Calculated properties

the gas-phase abstraction ReCl5 + SiH3 → ReCl4 + SiH3Cl
functional: ωB97X-D3(BJ)
Re-Cl distance (reacting bond in the first reactant): 2.29 Å
Re-Cl Mayer bond order (reacting bond in the first reactant): 1.04
Hirshfeld charge on the Re in the first reactant: 0.46 e

gaseous ReCl(CO)5
functional: PBE0-D3(BJ)
Re-Cl distance (centre to ligand): 2.458 Å
shortest Re-C distance (centre to ligand): 1.928 Å
longest Re-C distance (centre to ligand): 2.003 Å
intrinsic atomic orbital charge on the central Re: 0.47 e
Bader charge on the central Re: 1.41 e

gaseous ReCl⁻, sextet, anion of: rhenium monochloride
functional: ωB97X-D3(BJ)
Re-Cl distance: 2.452 Å